At the r²SCAN level, SrWN$_{3}$ (#12) shows an energy of formation of -0.80 eV per atom.
At the r²SCAN level, La$_{6}$MgGe$_{2}$ (#71) shows an energy of formation of -0.48 eV per atom.
According to r²SCAN, YAgSeS (#4) has an energy of formation of -1.50 eV per atom.
According to r²SCAN, Fe5Ge (P-3m1) has an energy of formation of -0.05 eV per atom.
At the r²SCAN level, Ti$_{3}$Pd$_{5}$ (#123) shows an energy of formation of -0.63 eV per atom.
According to r²SCAN, Ca$_{3}$Pd$_{3}$Tl$_{2}$Pb (#38) has an energy of formation of -0.64 eV per atom.
At the r²SCAN level, YTiAs$_{2}$ (#166) shows an energy of formation of -1.34 eV per atom.
According to r²SCAN, La2TmInO6 (P21/c) has an energy of formation of -3.33 eV per atom.
According to r2SCAN+rVV10, C$_{9}$H$_{8}$N$_{4}$ (#86) has an energy of formation of 0.29 eV per atom.
At the r²SCAN level, Cr$_{5}$Te$_{4}$Se$_{4}$ (#12) shows an energy of formation of -0.60 eV per atom.
At the r²SCAN level, Ba$_{4}$Nb$_{25}$O$_{40}$ (#10) shows an energy of formation of -2.69 eV per atom.
At the r2SCAN+rVV10 level, RaTeSe$_{2}$ (#6) shows an energy of formation of -1.20 eV per atom.
According to r2SCAN+rVV10, MgHgSe2 (Cm) has an energy of formation of -0.81 eV per atom.
At the r²SCAN level, ZrNiPtIn (#216) shows an energy of formation of -0.68 eV per atom.
At the r2SCAN+rVV10 level, C$_{9}$H$_{20}$Br$_{5}$N (#82) shows an energy of formation of -0.16 eV per atom.
At the r2SCAN+U level, Na4Cu3FeO8 (R-3m) shows an energy of formation of -1.33 eV per atom.
According to r2SCAN+U, Li$_{3}$MnSiO$_{4}$(CO$_{3}$) (#11) has an energy of formation of -2.33 eV per atom.
According to r2SCAN+U+rVV10, CsInVCl$_{6}$ (#149) has an energy of formation of -1.69 eV per atom.
At the r²SCAN level, YRhAl (Pnma) shows an energy of formation of -0.96 eV per atom.
At the r²SCAN level, La$_{2}$Mg$_{12}$Ga$_{7}$ (#147) shows an energy of formation of -0.29 eV per atom.
At the r²SCAN level, Y$_{2}$Pd$_{2}$O$_{5}$ (#84) shows an energy of formation of -2.41 eV per atom.
At the r²SCAN level, Dy$_{2}$Hf$_{2}$Mo$_{7}$O$_{28}$ (#15) shows an energy of formation of -2.64 eV per atom.
At the r²SCAN level, Sr$_{2}$Pd$_{3}$Zn$_{6}$ (#189) shows an energy of formation of -0.43 eV per atom.
According to r²SCAN, ScHf$_{2}$Mn$_{9}$ (#1) has an energy of formation of -0.08 eV per atom.